Calculated properties

Calculations on Mg5PdIn2 (space group I4/mmm) ((001) biaxial strain, ε = +0.5%) with DFT-r2SCAN yield a V/N of 20.2 A^3/atom.
Calculations on V3O (space group I-42m) with DFT-PBEsol (remark: without LO-TO splitting) yield a highest Γ-point phonon frequency of 486 cm-1.
Calculations on galena (PbS) (space group Fm-3m) with GW (G₀W₀@PBE) yield a calculated band-gap energy of 0.72 eV. As measured, it has a band gap of 0.41 eV (bulk).
Calculations on RuIrCo (space group P3m1) (at 4 GPa) with DFT-PBEsol yield a N(E) within ~0.2 eV of EF of 1.053 states/eV per atom, a spin polarisation near the Fermi level of 1.11 %, a maximum local spin moment of 1.487 μ_B and an orbital moment of the most magnetic element of 0.083 μ_B.
With HSEsol, we obtain for CoAuCu3In (space group P3m1) a magnetic moment per atom of 0.32 Bohr magnetons per atom.
With HSE12s, we obtain for Y5AgSe8 (space group I-4) (shear strain of +3.38% between the [001] and [100] directions) a calculated direct band gap of 2.569 eV and a median optical excitation energy of 5.267 eV.
Calculations on Ru3PtAl4 (space group R-3m) (-0.75% biaxial strain in the (0001) plane) with DFT-r2SCAN yield a V/N of 13.2 A^3/atom.
Calculations on MgIn2GaSn2 (space group Ibam) with DFT-PBEsol yield a calculated band-gap energy of 0.00 eV.
Calculations on ZnSc4As4S (space group R3m) with DFT-HSE06 yield a calculated band-gap energy of 2.04 eV.
Calculations on K2TlPO4 (space group Imm2) ((001) biaxial strain, ε = +1.5%) with DFT-PBEsol (remark: doubtful) yield an electron effective mass m* of 0.93 m₀.
Calculations on PdPbCl6 (space group R-3m) with r2SCAN+rVV10 yield a V/N of 25.5 A^3/atom.
With DFT-PBEsol, we obtain for Fe2Co3Ga (space group P-3m1) (+1% biaxial strain in the (0001) plane) (remark: doubtful) an elastic strain energy of 2.982 meV/atom.
Calculations on CaBiTe2Br (space group C2/m) with DFT-r2SCAN yield an average distance from the Te site to its first coordination shell of 3.159 Å.
Calculations on ZnAlSbSe (space group R3m) with WC yield a bulk modulus K of 54 GPa.
Calculations on Mg3Zn3S4Te2 (space group P3m1) with BEEF-vdW (remark: doubtful: the gap is so narrow that the bands may be inverted) yield an electron effective mass m* of 0.17 m₀.
Calculations on C26H20N2O4S4 (space group C2/c) with rVV10 yield a formation energy per atom of -0.20 eV atom⁻¹.
With DFT-PBEsol, we obtain for Hg2PbSiP4 (space group I-4) a formation energy per atom of 0.06 eV atom⁻¹.
Calculations on UBi2O6 (space group P-3m1) (+2% biaxial strain in the (0001) plane) with mTASK yield an electron effective mass m* of 3.51 m₀.
With WC, we obtain for Zr3Bi2Sn (space group Cmcm) a N(E) within ~0.4 eV of EF of 0.840 states/eV per atom.
Calculations on SrPbW2S8 (space group I-4) with DFT-r2SCAN (remark: doubtful) yield an electron effective mass m* of 1.60 m₀.
With HSE06+BSE, we obtain for AlTaO4 (space group Cmc21) a ground-state direct-exciton binding energy of 1.058 eV, a first bright exciton energy EX of 3.925 eV and a BSE refractive index at 589 nm of 2.118.
With PET-OMat-S (machine-learned potential), we obtain for H2V2O5 (space group C2/m) ((001) biaxial strain, ε = +1.2%) a V/N of 10.3 A^3/atom.
Calculations on Ba2SnO2S2 (space group P21/m) with MACE-MPA-0 (machine-learned potential) (remark: without LO-TO splitting) yield a highest Γ-point phonon frequency of 589 cm-1.
With DFT-r2SCAN, we obtain for Ag9NTe3 (space group Pm-3m) a bulk modulus K of 68 GPa.